DFT (PBEsol) run on rhombohedral Ga4Pd2RuCa (space group R-3m), substitutional hafnium on the calcium site, 1-in-4 replacement finished: substitution energy = 0.79 eV
HSE06 hybrid DFT run on chalcopyrite InAgTe2, substitutional cadmium on the indium site, 1-in-8 replacement (remark: doubtful: it includes the strain energy of another functional's geometry) finished: substitution energy = 0.80 eV
HSE06 hybrid DFT run on tetragonal PbTe3 (space group P4/nmm), substitutional phosphorus on the tellurium site (next to 6 Te), 1-in-24 replacement (remark: doubtful: it includes the strain energy of another functional's geometry) finished: substitution energy = 0.74 eV
DFT (PBEsol) run on Nb2BGe (space group P63/mmc), Zn substituting for Ge, 1 in 8 (remark: doubtful) finished: substitution energy = 1.06 eV
r2SCAN+SOC run on tetragonal Al3Ru2 (space group I4/mmm), substitutional lithium on the ruthenium site, 1-in-18 replacement finished: substitution energy = 1.43 eV
HSE06 hybrid DFT run on kesterite Cu2ZnSnSe4 (space group I-4), S substituting for Se, 1 in 20 finished: substitution energy = -0.09 eV
DFT (PBEsol) run on BaWN3 (space group P1), C substituting for N (site 5 of 6), 1 in 18 finished: substitution energy = 1.51 eV
SevenNet-0+D3(BJ) (machine-learned potential) run on 4H-ZnS, substitutional iodine on the sulfur site (site 2 of 2), 1-in-16 replacement (remark: doubtful: the cell, or its vacuum, may be too small for this result) finished: substitution energy = 1.01 eV